orthorhombic CuScSe4Zr (Imma), V_Se^{0} center (next to 1 Cu, 2 Sc and 1 Zr), 28-atom cell, chemical potentials of the pure elements
functional: r²SCAN+D3(BJ)
remark: doubtful: it includes the strain energy of another functional's geometry
formation energy E_f: 3.92 eV

monoclinic Al5As5In2Sb2 (Cm), In_Al^{0} center (site 2 of 5), 42-atom cell, chemical potentials of the pure elements
functional: PBEsol
formation energy E_f: 0.44 eV

orthorhombic Au2GaSr5 (Fmmm), V_Ga^{0} center, 32-atom cell, chemical potentials of the pure elements
functional: HSE06
remark: doubtful: it includes the strain energy of another functional's geometry
formation energy E_f: 1.25 eV

PtAu8Ag6 (R-3), neutral Pt-on-Au antisite (next to 5 Ag, 7 Au and 1 Pt), 30-atom cell, from the pure elements
functional: r²SCAN+SOC
remark: doubtful: it includes the strain energy of another functional's geometry
formation energy E_f: 0.21 eV

monoclinic Cd8S3Se3Te2 (Pm), V_Se^{0} center (site 1 of 2), 32-atom cell, chemical potentials of the pure elements
functional: PBEsol
formation energy E_f: 2.70 eV

monoclinic GeSe3Sr (C2/m), Ge_Sr^{0} center, 30-atom cell, chemical potentials of the pure elements
functional: LDA
remark: doubtful: it includes the strain energy of another functional's geometry
formation energy E_f: 4.39 eV

tetragonal Rh6ScZr (P4/mmm), V_Rh^{0} center (site 2 of 2), 32-atom cell, chemical potentials of the pure elements
functional: PBEsol
formation energy E_f: 2.25 eV

orthorhombic CuSc2Y (Cmcm), V_Sc^{0} center, 32-atom cell, chemical potentials of the pure elements
functional: r²SCAN+SOC
remark: doubtful: it includes the strain energy of another functional's geometry
formation energy E_f: 2.01 eV

monoclinic Hf3S8V (P2/m), Vac_S^{0} center (site 2 of 4), 24-atom cell, chemical potentials of the pure elements
functional: SevenNet-l3i5 (machine-learned potential)
remark: doubtful: it includes the strain energy of another functional's geometry
formation energy E_f: 3.17 eV

triclinic As2Pd8Pt (P-1), V_Pd^{0} center (next to 3 As, 8 Pd and 2 Pt), 33-atom cell, chemical potentials of the pure elements
functional: MACE-MPA-0 (machine-learned potential)
formation energy E_f: 0.83 eV

FeB2O4 (C2/c), neutral O vacancy (3-fold site), 28-atom cell, from the pure elements
functional: HSE06
remark: not the ground state
formation energy E_f: 6.69 eV

tetragonal LaNiRhSbSn (P4/nmm), Rh_Sn^{0} center, 30-atom cell, chemical potentials of the pure elements
functional: PBEsol
formation energy E_f: 1.22 eV

Y2IrRh3Ge4 (P-4m2), neutral Y vacancy, 30-atom cell, from the pure elements
functional: LDA
remark: doubtful: it includes the strain energy of another functional's geometry
formation energy E_f: 4.37 eV

tetragonal Ag3CuI4 (I-42m), V_Ag^{0} center (site 2 of 2), 32-atom cell, chemical potentials of the pure elements
functional: r2SCAN
formation energy E_f: 0.32 eV

monoclinic Ba4Bi2O (P2_1/m), Li_i^{0} center, 28-atom cell, chemical potentials of the pure elements
functional: PBEsol
remark: doubtful
formation energy E_f: 0.40 eV

monoclinic BaCaSe4Sr2 (P2/m), Ca_Sr^{0} center (site 1 of 2), 32-atom cell, chemical potentials of the pure elements
functional: HSE06
formation energy E_f: 0.34 eV

orthorhombic Ba2CuGeSi2 (Fmmm), V_Ba^{0} center (next to 2 Cu, 2 Ge and 8 Si), 24-atom cell, chemical potentials of the pure elements
functional: r²SCAN+SOC
remark: doubtful: it includes the strain energy of another functional's geometry
formation energy E_f: 3.49 eV

orthorhombic CuPS (Pnma), S_P^{0} center, 24-atom cell, chemical potentials of the pure elements
functional: r2SCAN
formation energy E_f: 1.31 eV

tetragonal GaGeIr2La (P4/nmm), Ga_Ge^{0} center, 30-atom cell, chemical potentials of the pure elements
functional: PET-OMAD-S (machine-learned potential)
formation energy E_f: 0.34 eV

rhombohedral BHf2Te (R-3m), Te_B^{0} center, 28-atom cell, chemical potentials of the pure elements
functional: SevenNet-0 (machine-learned potential)
formation energy E_f: 0.36 eV

ZrNbGe2Sb2 (P4mm), neutral Zr-on-Ge antisite, 24-atom cell, from the pure elements
functional: OFR2
remark: doubtful: it includes the strain energy of another functional's geometry
formation energy E_f: 1.69 eV

rhombohedral CaCuGaPd (R3m), V_Pd^{0} center, 32-atom cell, chemical potentials of the pure elements
functional: HSE06
remark: doubtful: it includes the strain energy of another functional's geometry
formation energy E_f: 1.73 eV

rhombohedral Mg2SSe4Zn3 (R3m), V_Se^{0} center (next to 4 Mg), 40-atom cell, chemical potentials of the pure elements
functional: r2SCAN
formation energy E_f: 4.29 eV

In5AlAs2Sb4 (P1), neutral In vacancy (site 1 of 5), 36-atom cell, from the pure elements
functional: HSE06
remark: doubtful: it includes the strain energy of another functional's geometry
formation energy E_f: 3.85 eV

orthorhombic Rh5W (Amm2), V_Rh^{0} center (site 5 of 5), 36-atom simulation cell, W-rich chemical potentials
functional: r²SCAN+SOC
remark: doubtful: it includes the strain energy of another functional's geometry
formation energy E_f: 2.10 eV

SrMg2Rh2 (I4/mmm), neutral H interstitial, 25-atom cell, from the pure elements
functional: PBEsol
formation energy E_f: -0.64 eV

tetragonal Ba2CuGa7 (P4mm), Ba_i^{0} center, 30-atom cell, chemical potentials of the pure elements
functional: r²SCAN+SOC
remark: doubtful: it includes the strain energy of another functional's geometry
formation energy E_f: 4.16 eV

cubic CdF6MgRb2 (Fm-3m), V_Rb^{0} center, 30-atom cell, chemical potentials of the pure elements
functional: PBEsol
formation energy E_f: 6.47 eV

monoclinic O6Sb2U (C2/m), V_O^{0} center (next to 1 Sb), 36-atom cell, chemical potentials of the pure elements
functional: LDA
remark: doubtful: it includes the strain energy of another functional's geometry
formation energy E_f: 4.14 eV

Y3PO3 (P-1), neutral O interstitial, 28-atom cell, from the pure elements
functional: SevenNet-0+D3(BJ) (machine-learned potential)
formation energy E_f: -2.29 eV

monoclinic Ba2CI2N2 (C2/m), C_I^{0} center, 28-atom cell, chemical potentials of the pure elements
functional: PBEsol
formation energy E_f: 7.82 eV

monoclinic Cu6Ga5Hf3 (C2/m), V_Hf^{0} center (12-fold site), 28-atom cell, chemical potentials of the pure elements
functional: r2SCAN
formation energy E_f: 2.89 eV